DFT (r2SCAN) predicts that Ag₂GaAl₃ (P6₃/mmc) has a σ_abs/V for a small spherical nanoparticle in water at λ = 400–700 nm of 5.7 μm²/μm³ and a σ_abs/V for a small spherical nanoparticle in water at λ = 700–1350 nm of 1.5 μm²/μm³.

r²SCAN+U predicts that GeV(BO₃)₂ (R3̄) has an elastic constant C15 of -17.1 GPa.

DFT (r2SCAN) gives Ca₄Hg₃Cd (R3̄m) a ΔEf of -0.5 eV per atom.

DFT (r2SCAN) predicts that CaSb₃F₁₅ (P2₁2₁2₁) has a number of electrons in occupied 5s states per Sb atom of 0.9, a VBM-referenced center of mass of the occupied Sb 5s partial DOS of -6.00 eV, a number of electrons in occupied 5p states per Sb atom of 0.9, a VBM-referenced center of mass of the occupied Sb 5p partial DOS of -4.06 eV, a number of electrons in occupied 2p states per F atom of 5.6 and a VBM-referenced center of mass of the occupied F 2p partial DOS of -2.73 eV.